First-principles data

At the HSE06 on r2SCAN geometries level, a Ga atom (neighbours O at 1.81, 1.83, 1.86 and 1.90 Å; nearest metal Zn at 2.93 Å; 3.64 Å from the defect) at interstitial H (charge +1; as a hydroxyl; nearest metals In at 2.6 Å, In at 2.7 Å, Ga at 3.0 Å, Ga at 3.0 Å and Zn at 3.4 Å) in amorphous InGaZnO4 (remark: such values missed their lab check; a learned potential made the glass; the sign means little, as η is near 1) shows a C_Q(⁷¹Ga) of 14.6 MHz and a quadrupole asymmetry parameter η of 0.92.